DFT results

crystal & case & functional & remark & ⁷¹Ga quadrupolar coupling constant C_Q [MHz] \\
\hline
amorphous InGaZnO4 of low density (5.24 g/cm³) & Ga atom (bonded to 4 O; 2.57 Å from the defect) at interstitial H (charge -1; as a hydroxyl; nearest metals Ga at 2.6 Å, In at 2.7 Å, In at 2.7 Å, In at 2.9 Å and Zn at 3.0 Å) & HSE06 on r²SCAN geometries & such values missed their lab check; a learned potential made the glass; metals trap two of the electrons, and in HSE06 such forms are almost never as stable as charge +1; includes a lasting rearrangement of the glass & -14.5 \\